{"compound": "interstitial H in amorphous InGaZnO4 (cooled at 3 K/ps)", "system": "mean over samples, Fermi level at the conduction band minimum, against ½H2", "method": "r2SCAN", "remark": "a learned potential made the glass; the activation energy is too high, to judge by measurements", "E_form,min + E_mig (long-range), charge +1 [eV]": 0.15}
{"compound": "TaSiAs", "space_group": "P4/nmm, tetragonal", "system": "r2SCAN-optimized geometry", "method": "r2SCAN + Boltzmann transport with a constant mean free path", "remark": "this method missed its lab check; the mean Hall coefficient's sign depends on the scattering that is assumed; the bands' parts of the mean Hall coefficient nearly cancel, so unequal scattering could change even its sign", "295 K ordinary Hall coeff. (low field, B along a, − for electrons, + for holes) [×10⁻¹⁰ m³/C]": 0.465, "ordinary weak-field Hall coefficient at 295 K with the field along the c axis (negative for electron-like carriers) [×10⁻¹⁰ m³/C]": 12.0, "ordinary RH at 295 K (low-field limit, directional average, negative if electron-like) [×10⁻¹⁰ m³/C]": 4.31}
{"compound": "gas-phase PF3⁺ formation via e⁻ + Pt(CO)2(PF3) → Pt(CO)2 + PF3⁺ + 2e⁻", "method": "r2SCAN-D4//ωB97X-D3(BJ)", "remark": "not checked against measurements", "thermochemical threshold at 0 K [eV]": 12.23}
{"compound": "amorphous In-Ga-Zn oxide (In:Ga:Zn = 2:1:2)", "system": "O atom (of a hydroxyl; neighbours Zn at 1.96 Å (which has 3 O), Ga at 1.96 Å (5 O), Zn at 2.24 Å (5 O); H at 1.004 Å; 1.0 Å from the defect) at interstitial H (charge -1; as a hydroxyl; nearest metals Ga at 2.4 Å, Zn at 2.4 Å, Zn at 2.6 Å, Zn at 2.7 Å and Zn at 2.9 Å)", "method": "r2SCAN", "remark": "not checked against measurements; a learned potential made the glass; metals trap two of the electrons, and in HSE06 such forms are almost never as stable as charge +1; includes a lasting rearrangement of the glass; without the cell's charged background, about 0.2 eV higher per unit of positive charge; with the core hole its sign may differ", "initial-state ΔBE(O 1s) vs. the O mean in the defect-free film [eV]": 0.12, "initial-state oxygen 1s core-electron binding energy minus that of the same atom without the defect [eV]": 0.16}
{"compound": "ditantalum nitride (Ta2N)", "space_group": "P-3m1, trigonal", "system": "B randomly substituted for N, N-site fraction 36%, overall site fraction 12.1/100, no phonons, direction-averaged", "method": "r2SCAN + Kubo-Greenwood on PBEsol geometries", "remark": "not checked against measurements", "electrical resistivity in the T → 0 limit [micro-ohm cm]": 25.7, "ratio of residual resistivity ρ0 to defect content [μΩ cm per % of sites]": 2.1}
{"compound": "cyclo[CH2CH2CHCHCH] surface species on nickel (111)", "method": "rev-vdW-DF2", "minimum adsorbate–surface C–Ni distance [Å]": 1.98, "maximum C–C bond distance in the adsorbate [Å]": 1.55}
{"compound": "HF adsorbed at the (011) face of IrSi with Si termination (axis convention b < a < c)", "method": "optB88-vdW//rev-vdW-DF2", "remark": "the same calculation in rev-vdW-DF2 missed its lab check", "energy of adsorption (negative = exothermic) [eV]": -0.33}
{"compound": "interstitially incorporated O2 molecule in amorphous indium-zinc oxide (In:Zn molar ratio of 2:1)", "system": "at a site beside a void where it rests at charge 0 as a triplet O2 molecule, with O bonded to no metal, and O bonded to Zn at 2.27 Å, Zn at 2.45 Å", "method": "DD-PBE0", "remark": "a learned potential made the glass; not checked against measurements, and a related check on crystals missed; one site in one model", "transition level ε(0/-2) measured down from the CBM [eV]": 0.56, "transition level ε(0/-1) measured down from the CBM [eV]": 0.58, "transition level ε(-1/-2) measured down from the CBM [eV]": 0.53}
{"compound": "freestanding HfO2 membrane with (001) faces and 6 cation layers, derived from the polar oIII polymorph (Pca2_1)", "system": "c is the polar axis, 1 O per 26 Å² exchanged for Cl on each surface (2 Cl per O), faces assigned from the as-cleaved polarization", "method": "r2SCAN on r2SCAN+rVV10 geometries", "remark": "not checked against measurements", "relative energy of the parent bulk polymorph, referenced to bulk monoclinic P21/c [meV per cation]": 61.7}
{"compound": "H2O* → OH* + H* on Cp-precovered Mo(110) (2.3 Cp/nm²)", "system": "surface cell area 1.75 nm²", "method": "RPBE//rev-vdW-DF2", "activation energy from the adsorbed reactant [eV]": 0.45, "ETS − E(separately adsorbed products) [eV]": 1.58}
{"compound": "[Bi(H2O)8]3+ + C2H2N3- = [Bi(C2H3N3)(OH)(H2O)4]2+ + 3 H2O (aqueous)", "system": "ligand, in any protonation state: 1,2,4-triazole", "method": "LC-ωPBE-D3(BJ)/SMD//B3LYP-D4 with no outer waters", "remark": "the same calculation in ωB97M-V/SMD missed its lab check; the method's mean absolute error on like measurements is 8.8 log units", "log10 of the complex formation constant at 25 °C": 18.8}
{"compound": "isolated P⁰–Kr⁰ atom pair", "system": "lowest electronic state found, unrestricted calculation", "method": "scalar-relativistic Hartree-Fock", "remark": "unlike r2SCAN's", "number of unpaired electrons (nα − nβ) at r = 0.6 Å": 5}
{"compound": "the gas-phase dissociative electron attachment e⁻ + ZrClI → ZrI + Cl⁻", "method": "B2GP-PLYP-D3(BJ)//ωB97X-D3(BJ)", "remark": "not checked against measurements; a ground state's spin is unsure", "thermochemical threshold at 0 K [eV]": 1.87}
{"compound": "the reaction Zn(C2H5)(acac)* → Zn(acac)* + C2H5* on Ru(0001)", "system": "acac: acetylacetonate", "method": "harmonic transition-state theory on RPBE//rev-vdW-DF2", "lg(k_fwd/s⁻¹) at 200 °C": 9.2, "lg(k_fwd/s⁻¹) at 300 °C": 9.9, "lg(k_fwd/s⁻¹) at 400 °C": 10.4, "log10 of the site-normalized backward rate constant in s⁻¹ at unit coverages, 300 °C": 10.8, "log10 γ at 300 °C, γ = reaction probability per gas-surface collision": -10.1}
{"compound": "gaseous FeI2(CO)2", "system": "name: dicarbonyldiiodoiron", "method": "binary-encounter-Bethe (BEB) theory on Hartree-Fock orbitals with an ωB97M-V threshold", "remark": "not checked against measurements; its ionization threshold is unsure; Hartree-Fock's electronic state may differ from DFT's; a ground state's spin is unsure", "total electron impact ionisation cross-section at 70 eV [Å²]": 17.7, "total electron impact ionisation cross-section at 100 eV [Å²]": 16.9, "total electron impact ionisation cross-section at 200 eV [Å²]": 13.3, "total electron impact ionisation cross-section at 500 eV [Å²]": 7.93, "total electron impact ionisation cross-section at 1000 eV [Å²]": 4.86}
{"compound": "Si substituting for Al at the coincidence interface of Al3Sc(111) with Ti-terminated TiN(111)", "system": "interfacial solute density of one atom per 0.87 nm², 1:4 surface cells in coincidence at 0°, TiN side strained by -3.4% and -3.4%", "method": "r2SCAN", "remark": "this method missed its lab check; an idealized interface, with no sites tried inside the TiN; the conductor would break within itself first", "Δ(2γ_int) per solute atom in the Rice-Wang model, solute on the TiN fracture surface (negative = embrittling) [eV]": 0.78, "areal change in work of separation caused by the solute (negative if embrittling), solute on the TiN fracture surface [J/m^2]": 0.14}
{"compound": "amorphous In-Ga-Zn oxide (In:Ga:Zn = 1:2:1)", "system": "In atom (neighbours O at 2.08, 2.08, 2.09, 2.16 and 2.27 Å; nearest metal Zn at 2.96 Å; 4.05 Å from the defect) at interstitial H (charge 0; as H on metal; nearest metals Zn at 1.8 Å, Ga at 2.5 Å, Ga at 2.9 Å, Ga at 3.0 Å and Ga at 3.1 Å)", "method": "LAK on r2SCAN geometries", "remark": "a learned potential made the glass; this form is never the stable one in HSE06", "s contribution to the local spin moment in the PAW sphere [electrons]": -0.001, "p component of the local spin magnetization in the PAW sphere [electrons]": -0.001, "d-orbital spin population in the atom's PAW sphere [electrons]": 0.000}
{"compound": "threefold-coordinated Ge atom bonded to two Ge and one O, close to the GeO2/Ge(001) interface", "system": "0.9 Å into the Ge from interface 1, total charge 0, reaction: Ge-H + H′2 → Ge-H′ + HH′", "method": "HSE06", "remark": "one path at one site in one model; an end point may not be fully relaxed; not checked against measurements", "initial-state energy relative to the isolated neutral passivated site and gas-phase H2 [eV]": 0.44, "relative energy of the final state (zero = neutral passivated site alone + H2 gas) [eV]": 0.25}
{"compound": "CH3C* → CH3* + C* on Ir(211)", "method": "r2SCAN+rVV10//rev-vdW-DF2", "remark": "not checked against measurements", "ΔE_rxn (species adsorbed separately) [eV]": 0.10}
{"compound": "dissociation of Al(CH3CH(CH2)CH3)I* into AlI* and CH3CH(CH2)CH3* on Al/Sc-terminated Al3Sc(111)", "method": "harmonic transition-state theory on rev-vdW-DF2", "remark": "this method missed its lab check on barriers", "lg(k_fwd/s⁻¹) at 200 °C": -0.3, "lg(k_fwd/s⁻¹) at 300 °C": 2.0, "lg(k_fwd/s⁻¹) at 400 °C": 3.6, "log10 of the site-normalized backward rate constant in s⁻¹ at unit coverages, 300 °C": 6.2}
{"compound": "aqueous conversion of [CuF3(H2O)]⁻ (square planar, doublet) to [CuF3(H2O)2]⁻ (square pyramidal, doublet)", "system": "balanced with H2O(l)", "method": "LC-ωPBE-D3(BJ)/SMD//B3LYP-D4 with no outer waters", "remark": "not checked against measurements", "change in standard Gibbs free energy at 25 °C [kJ mol⁻¹]": 8.2}
{"compound": "diamond cubic silicon", "space_group": "Fd-3m, cubic", "system": "defect pair of substitutional S and substitutional S, charge +2, atom: S with 3 Si at 2.29 Å, part of the defect", "method": "r2SCAN ΔSCF", "remark": "such values missed their lab check, which had only other elements; one k-point can split like atoms by about 0.3 eV", "initial-state contribution to the S 2p core-level shift relative to substitutional S on the Si site in charge state 0 [eV]": 0.19}
{"compound": "isolated Rb⁰–Bi⁰ atom pair", "system": "lowest electronic state found, head-on collision, vs. center-of-mass energy", "method": "scalar-relativistic MP2", "remark": "not checked against measurements", "apsis of the collision at 300 eV [Å]": 0.992, "apsis of the collision at 1000 eV [Å]": 0.734, "apsis of the collision at 3000 eV [Å]": 0.530}
{"compound": "amorphous In-Zn oxide (In:Zn = 1:2)", "system": "In atom (with a share of the trapped electrons; neighbours O at 2.12, 2.13, 2.25, 2.40 and 2.57 Å; nearest metal Zn at 2.68 Å; 3.93 Å from the defect) at interstitial H (charge -1; as a hydroxyl; nearest metals Zn at 2.4 Å, In at 2.4 Å, In at 2.8 Å, Zn at 3.0 Å and In at 3.0 Å)", "method": "r2SCAN", "remark": "a learned potential made the glass; it may ionize in a larger cell; metals trap two of the electrons, and in HSE06 such forms are almost never as stable as charge +1", "excess s-electron population in the atomic sphere over that of the same atom in the absence of the defect": 0.09}
{"compound": "W substituting for Ga, with F added, near the a-Al2O3/a-InGaZnO4 interface", "system": "6.7 Å deep in a-InGaZnO4, measured from interface 1", "method": "HISS", "remark": "one site in one model; includes a wider rearrangement of the stack; not checked against measurements", "binding energy with respect to atomic F (positive = exothermic binding) at EF = EV of amorphous InGaZnO4 [eV]": 0.74, "binding energy Eb referenced to an isolated F atom, positive for a bound state, for the Fermi level at the middle of the amorphous InGaZnO4 band gap [eV]": 2.52, "binding energy of F relative to a free F atom (positive if bound), Fermi level at the CBM of amorphous InGaZnO4 [eV]": 4.30}
{"compound": "a-Ga2O3", "system": "Ga atom (bonded to 5 O; 2.84 Å from the defect) at interstitial H (charge +1; as a hydroxyl; nearest metals Ga at 2.3 Å, Ga at 2.3 Å, Ga at 2.8 Å, Ga at 2.8 Å and Ga at 3.2 Å)", "method": "LAK on r2SCAN geometries", "remark": "such values missed their lab check; a learned potential made the glass", "gallium-71 quadrupolar coupling C_Q [MHz]": -12.0}
{"compound": "(Zn, Si)-codoped GaN in the rocksalt structure (4.17% and 4.17% of cation sites, respectively)", "system": "fully relaxed, single Ga44Zn2Si2N48 SQS", "method": "LDA", "remark": "the same calculation in r2SCAN+rVV10 missed its lab check", "energy relative to the wurtzite-type (B4) structure [meV per formula unit]": 863.2}
{"compound": "amorphous phase of In-Ga-Zn-O with 2:1:1 cation stoichiometry", "system": "In atom (neighbours O at 2.05, 2.05, 2.10, 2.17 and 2.35 Å; nearest metal In at 3.29 Å; 4.83 Å from the defect) at an O vacancy (charge +1; the missing O was bonded to 3 In and 1 Ga; nearest metals In at 1.9 Å, Ga at 2.2 Å, In at 2.7 Å, In at 3.4 Å and In at 3.6 Å)", "method": "HSE06 on r2SCAN geometries", "remark": "a learned potential made the glass; this form is never the stable one in HSE06", "s contribution to the local spin moment in the PAW sphere [electrons]": 0.005, "p component of the local spin magnetization in the PAW sphere [electrons]": 0.004, "d-orbital spin population in the atom's PAW sphere [electrons]": 0.001}
{"compound": "(2,4-dimethylpentadienyl)(ethylcyclopentadienyl)ruthenium adsorbed on amorphous Al2O3 with 7.2 OH per nm²", "system": "coverage 0.90 per nm², intact", "method": "rev-vdW-DF2//r2SCAN+rVV10", "remark": "not checked against measurements; one small patch, and a learned potential made the glass; the surface is metastable, as it has a lower form", "adsorption energy, defined as E(adsorbate/surface) − E(surface) − E(free adsorbate) [eV]": -1.15}
{"compound": "Ti2Rh6B", "space_group": "Fm-3m, cubic", "system": "r2SCAN-optimized geometry", "method": "LAK + Boltzmann transport with a constant relaxation time", "remark": "the same calculation in r2SCAN missed its lab check on Hall coefficients for a constant mean free path", "ordinary low-field Hall coefficient RH at 295 K (negative for electrons) [×10⁻¹⁰ m³/C]": 3.09}
{"compound": "polar orthorhombic HfO2 (space group Pca2_1) with 3.12% of the cations replaced by La and 3.12% by Ta", "system": "σ = 0, Hf30LaTaO64 SQS (one configuration), homogeneous P reversal through Pbcm, O anions traversing the metal planes", "method": "r2SCAN+rVV10", "average relative displacement of anions and cations on polarization reversal [Å]": 0.695, "effective charge per anion over the polarisation reversal path [e]": -2.04}
{"compound": "In_Hf point defect close to the interface of amorphous HfO2 on amorphous InGaZn4O7", "system": "5.8 Å into the amorphous HfO2 from interface 1, at a site bonded to 7 O, Fermi level at the VBM of amorphous InGaZn4O7, against tetragonal In and hcp Hf", "method": "r2SCAN", "remark": "one site in one model; not checked against measurements", "E_form(q = -1) [eV]": 7.56}